{"compound": "(Mg, W):HfO2, antipolar orthorhombic Pbca, Mg/(all cations) = 6.25%, W/(all cations) = 6.25%", "system": "stress-free, one quasi-random Hf28Mg2W2O64 cell", "method": "r2SCAN+rVV10", "remark": "not checked against measurements", "ΔE vs. Pca2_1 [meV per formula unit]": -13.2}
{"compound": "glassy ZrSiO4", "system": "reaction Si-O + H2 → Si-H + H-O of one molecule with one Si-O bond, at one 1.67 Å bond picked for a low product, with the attacked Si bonded to 4 O, and the leaving O to 1 Si and 2 Zr at angles of 98° and 105° to the bond", "method": "transition-state theory on r2SCAN+rVV10", "remark": "not checked against measurements; a learned potential made the glass; the search is unsure in glasses with a metal; no tunnelling or back reaction", "log10 rate coefficient (s⁻¹, molecule already at the bond, 400 °C)": -2.0, "decadic logarithm of the rate in s⁻¹, normalised per bond, with the dissolved molecules in equilibrium with 1 bar of gas at 400 °C": -6.8, "log10 rate coefficient (s⁻¹, molecule already at the bond, 900 °C)": 3.8, "decadic logarithm of the rate in s⁻¹, normalised per bond, with the dissolved molecules in equilibrium with 1 bar of gas at 900 °C": -1.0}
{"compound": "β-Ga2O3", "system": "point defect K_Ga, charge -1, spin 1/2, on the Ga site with 6 O at a mean 2.00 Å, about C1 symmetry", "method": "HSE", "remark": "this charge is never the stable one", "total gallium spin population [electrons]": -0.01, "total potassium spin population [electrons]": 0.03, "total oxygen spin population [electrons]": 0.99}
{"compound": "α-Ga2O3 (R-3c) with a 2.08% H fraction on the O sublattice (1.3×10²¹ cm⁻³)", "system": "periodic array of neutral dopants, at the undoped r2SCAN lattice, no spin-orbit coupling", "method": "r²SCAN", "remark": "the same calculation in HSE06 missed its lab check", "optical effective mass of the undoped host in the rigid-band approximation at the same electron concentration [mₑ]": 0.438, "bare plasma energy for the same number of electrons in the rigid bands of the undoped host [eV]": 2.02}
{"compound": "reaction RuCp2* → Ru(cyclo[CCHCHCHCH])(Cp)* + H* on Ru(10-15) precovered with 8.9 NH per nm²", "system": "1.69 nm² cell", "method": "rev-vdW-DF2", "remark": "this method missed its lab check on clean surfaces' barriers; any barrier to entering the layer is left out", "energy of the activated complex relative to the reactant in the gas phase [eV]": -0.19}
{"compound": "Al2O3 (amorphous) on In2O3(001) (bixbyite)", "system": "Fe on In's site with added H (charge +1; spin moment 5 μB; 3.8 Å into the bixbyite In2O3 from the interface; nearest its centre are Fe at 1.1 Å, H at 1.1 Å and O at 1.3 Å) in a stack", "method": "PBEsol on HSE06 geometries", "remark": "atoms' shifts narrowly missed their lab check; one small model of the interface", "initial-state O 1s XPS shift produced by the defect at a single atomic site 1.3 Å from its center [eV]": 1.12, "initial-state O 1s XPS shift produced by the defect at a single atomic site 1.6 Å from its center [eV]": 0.36, "initial-state O 1s XPS shift produced by the defect at a single atomic site 2.5 Å from its center [eV]": 0.40, "defect-induced chemical shift of the oxygen 1s binding energy (initial state, one atom, lower-valued of 2 environments at 2.6 Å from the defect centre) [eV]": 0.37, "defect-induced ΔEB(O 1s) (initial state, one atom 2.6 Å from the defect center, higher of 2 distinct values there) [eV]": 0.54, "initial-state O 1s XPS shift produced by the defect at a single atomic site 2.9 Å from its center [eV]": 0.42}
{"compound": "the aqueous cleavage of the Si-N bond of SiF3-N(SiH3)2 (a cluster model of silicon nitride) by water", "system": "6 further explicit waters, in pure water, associative path", "method": "r2SCAN-D4/SMD//B3LYP-D4", "remark": "this method missed its lab check; the vibrations don't confirm a saddle; ωB97M-V's Si-N barriers are far below those from measured etch rates", "largest free energy barrier at 25 °C measured from the reactants or any preceding minimum [kJ/mol]": 34.7, "log10 of the per-bond transition state theory rate in s⁻¹ at 25 °C in pure H2O": 6.7}
{"compound": "Au", "space_group": "Fm-3m, cubic", "system": "Ni on Au's site at the 1/2⟨110⟩ edge dislocation, Burgers vector 1/2⟨110⟩, line along ⟨112⟩, glide plane (111), one defect per 10.0 Å of line", "method": "GGA-PBEsol", "remark": "the same calculation in r2SCAN missed its lab check in other metals", "defect–dislocation binding energy, positive for attraction [eV]": 0.12}
{"compound": "Cu substituting for Si at the (111) twin boundary in MnP-type NiSi", "system": "one solute atom per 1.14 nm²", "method": "r²SCAN", "remark": "not checked against measurements; the cut leaves faces that lie above the crystal's plain ones", "solute-induced change in the work of separation per solute atom in the Rice-Wang model, lowest-energy site on either fracture surface (negative = embrittling) [eV]": -0.63, "areal change in separation energy caused by the solute, for the most favorable site on either fracture surface [J m-2]": -0.09, "surface segregation energy from a substitutional site in bulk NiSi, solute at its most stable site on either fracture surface (negative if bound) [eV]": -0.55}
{"compound": "3C-SiC", "space_group": "F-43m", "system": "Fe on Si's site, charge +2, 2 unpaired electrons, no free-carrier scattering, 1e20 defects/cm³", "method": "HSE06 (partly with r2SCAN force constants) + T-matrix and Boltzmann transport", "remark": "the same calculation in r2SCAN missed its lab check on dopants that give free carriers; the defect's scattering is probably a little low; leaves out scattering by the defect's spin or reorientation; may not be converged in the phonon mesh; from a small supercell, whose images affect the defect strongly", "κL (300 K, boundary MFP 20 nm) [W m⁻¹ K⁻¹]": 29.5, "κL (300 K, boundary MFP 100 nm) [W m⁻¹ K⁻¹]": 63.8, "κL (300 K, boundary MFP 1000 nm) [W m⁻¹ K⁻¹]": 116}
{"compound": "a Si vacancy near the interface of HfSiO4 on Si(001)", "system": "1.8 Å into the Si from interface 1, the upper (001) face of Si against HfSiO4, at a site bonded to 4 Si", "method": "HISS", "remark": "one site in one model; a metastable level in HSE06; a nearby site is lower; a lower state of another sort isn't counted; the defect moves or rebonds away from this site; its rebonding leaves an atom further out short of a bond; not converged with the cell's size; the same calculation in HSE06 missed its lab check", "trap energy ET − EV for the -1/-2 transition, referenced to the Si valence band [eV]": 1.27}
{"compound": "adsorbate-free cubic-phase TaN(100) with structural distortion", "system": "Cl atom (bonded to Si, and to Ta of the surface; Cl-Si 2.50 Å, Cl-surface Ta 2.52 Å; one of 3 alike) of intact adsorbed Si2Cl6, coverage 0.65 per nm²", "method": "r2SCAN ΔSCF on r2SCAN+rVV10 geometries", "remark": "its lab check passed, but had no case like this; the thin slab distorts; the surface is metastable, as it has a lower form; partly dissociated, with a bond stretched by over 18%; the slab is probably too thin, so it may be 0.4 eV off", "Cl 2p3/2 core-level binding energy (CLBE, Fermi-level reference, aligned to one measured peak) [eV]": 199.06}
{"compound": "Janus monolayer SiGeTe2 of SnS type with Si–Te in the top sublayer and Ge–Te in the bottom sublayer", "system": "in a form that is relaxed from a start with the two planes slid opposite ways, and the metals close together between the chalcogens, on the polar form's lattice", "method": "r²SCAN", "remark": "not checked against measurements; the gap closes away from the polar form, so it's sensitive to the k-mesh; the gap closes, so it's sensitive to the k-mesh", "energy difference ΔE relative to the polar phase [meV per 4-atom cell]": -279.02}
{"compound": "a single Ni adatom at an A step (with a square microfacet) of Pt(111)", "method": "GGA-PBEsol", "remark": "the same calculation in r2SCAN+rVV10 missed its lab check on metal adatoms", "adsorption energy at the base of the step, with respect to an isolated atom (negative means binding) [eV]": -5.257}
{"compound": "P adatom overlayer on Al/Ru-terminated RuAl(110)", "system": "1.01 nm² cell", "method": "RPBE//rev-vdW-DF2", "remark": "not checked against measurements", "adsorbate formation energy averaged over the layer, 1.0 nm⁻², with chemical potentials set by PH3(g) and H2(g) [eV]": -1.62, "adsorbate formation energy averaged over the layer, 3.9 nm⁻², with chemical potentials set by PH3(g) and H2(g) [eV]": -1.64, "adsorbate formation energy averaged over the layer, 5.9 nm⁻², with chemical potentials set by PH3(g) and H2(g) [eV]": -1.31, "adsorbate formation energy averaged over the layer, 7.9 nm⁻², with chemical potentials set by PH3(g) and H2(g) [eV]": -1.14, "adsorbate formation energy averaged over the layer, 9.9 nm⁻², with chemical potentials set by PH3(g) and H2(g) [eV]": -1.02, "adsorbate formation energy averaged over the layer, 11.8 nm⁻², with chemical potentials set by PH3(g) and H2(g) [eV]": -0.84}
{"compound": "TaSi2", "space_group": "P6222", "system": "Cd on Si's site", "method": "RPBE on r2SCAN geometries", "remark": "not checked against measurements", "solution energy of Cd relative to bulk Cd and bulk Si [eV]": 2.14}
{"compound": "the aqueous cleavage of the Si-Si bond of Si(OH)3-SiF3 (a cluster model of silicon) by HF2⁻", "system": "3 further explicit waters, etchant at 1 mol/L, associative path", "method": "ωB97M-V/SMD//B3LYP-D4", "remark": "this method missed its lab check", "reactant complex (RC) electronic energy relative to infinitely separated reactants [kJ/mol]": -62.8, "Eel(TS1, Si-F formation) − Eel(separated reactants) [kJ/mol]": -37.7, "electronic energy of adduct IM1 with respect to the separated reactants [kJ/mol]": -79.8, "electronic energy of the second transition state (Si–Si bond breaking) with respect to the isolated reactants [kJ/mol]": -62.6, "INT2 electronic energy relative to infinitely separated reactants (bond broken, new substituent on the central atom) [kJ/mol]": -91.9, "electronic energy of the third transition state relative to the separated reactants (Si-O forms and 2 H transfers) [kJ/mol]": -68.0}
{"compound": "free-standing monolayer h-BN with a Stone-Wales defect", "system": "in a periodic sheet of 72 atoms", "method": "r2SCAN+rVV10", "total spin moment Ms [μ_B]": 0.00, "radius of the widest straight channel through the sheet (to the nuclei) [Å]": 1.51, "out-of-plane buckling [Å]": 1.70, "largest displacement of an atom as the defect relaxes [Å]": 0.92}
{"compound": "CuAl2", "space_group": "I4/mcm", "system": "Cd migration by the vacancy mechanism, on Al's site, paired with a vacancy of Al", "method": "optB86b-vdW on r2SCAN geometries", "remark": "not checked against measurements; an upper bound; activation energies built on it missed their lab check", "energy barrier for migration parallel to [001] [eV]": 0.86, "upper-bound migration barrier for diffusion in the (110) plane [eV]": 0.90, "upper bound on the migration barrier for three-dimensional diffusion [eV]": 1.19, "highest transition-state energy among the impurity hops, referenced to the ground-state impurity–vacancy complex [eV]": 0.84}
{"compound": "Pd at the Mo/TaN coincidence phase boundary, (110) plane of Mo against the Ta-terminated (0001) plane of WC-type TaN", "system": "one solute atom per 1.05 nm², matched at 15:14 surface cells, rotated by 0.4°, TaN strained by 1.4% and -0.7%", "method": "r²SCAN", "remark": "not checked against measurements; an idealized interface, with no sites tried inside the TaN", "segregation energy at the most stable site, relative to a substitutional site in bulk Mo (negative = favorable segregation) [eV]": -0.72}
{"compound": "reaction Ti(CH3)2Cp2* → Ti(CH3)2(Cp)* + (Cp)* on Si-terminated C54-TiSi2(111) precovered with 2.8 (Cp) per nm²", "system": "1.82 nm² cell", "method": "harmonic transition-state theory on rev-vdW-DF2", "remark": "this method missed its lab check on clean surfaces' barriers; may be too fast, as any rise to the separated fragments isn't counted", "log₁₀ of the forward rate constant kf (s⁻¹) at 200 °C": -10.6, "log₁₀ of the forward rate constant kf (s⁻¹) at 300 °C": -6.6, "log₁₀ of the forward rate constant kf (s⁻¹) at 400 °C": -3.8, "log10 of the reactive sticking coefficient at 300 °C, neglecting site blocking by the layer": -17.7}
{"compound": "O vacancy with added S near the interface of SiO2 on Si0.5Ge0.5(001) strained to Si", "system": "0.3 Å into the Si0.5Ge0.5 from interface 1", "method": "r²SCAN", "remark": "one site in one model; not checked against measurements", "energy required to remove the S atom to a free neutral atom at fixed defect charge 0 [eV]": 4.92, "binding energy relative to an isolated S atom (positive if bound) with the Fermi level at the valence band maximum of Si0.5Ge0.5 [eV]": 4.92, "energy cost of removing the bound S as a free atom with EF at mid-gap of Si0.5Ge0.5 [eV]": 4.92, "energy cost of removing the bound S as a free atom with EF at the conduction band edge of Si0.5Ge0.5 [eV]": 4.92}
{"compound": "hydroxylated α-Al2O3 (0001) facet with bridge-bonded OH at a surface concentration of 15.3/nm²", "system": "Si atom (in a molecule with no bond to the surface; bonded to 3 O and C) of intact adsorbed (3-aminopropyl)triethoxysilane, coverage 0.73 per nm²", "method": "r2SCAN ΔSCF on r2SCAN+rVV10 geometries", "remark": "not checked against measurements", "core-level Si 2p3/2 binding-energy shift (relative to Si bonded to 3 O and C in gaseous APTES) [eV]": -0.16, "initial-state part of the Si 2p3/2 shift (relative to Si bonded to 3 O and C in gaseous APTES) [eV]": 0.57, "final-state (screening) part of the Si 2p3/2 shift (relative to Si bonded to 3 O and C in gaseous APTES) [eV]": -0.73}
{"compound": "amorphous Si2N2O with 1.7 × 10¹⁴ NH2/cm², 3.4 × 10¹⁴ OH/cm² and 3.4 × 10¹⁴ NH/cm²", "system": "etch step (*O)SiF3 + HCl(g) → *OH + SiClF3(g) (HCl breaking the last Si-O back bond; once the site has reacted with 2 HF; the site also has a dative bond to *NH2), at the Si that starts bonded to F at 1.64, F at 1.64, F at 1.67, N at 1.75 and O at 1.77 Å, whose 1.77 Å bond breaks, 1.18 nm² cell", "method": "RPBE//r2SCAN+rVV10", "remark": "not checked against measurements; one patch of a glass that a learned potential made; one site of one small amorphous model; the reference surface relaxed to a lower form; the surface is metastable, as it has a lower form", "reaction energy from separated reactants to separated products at the most favorable site found [eV]": -0.83}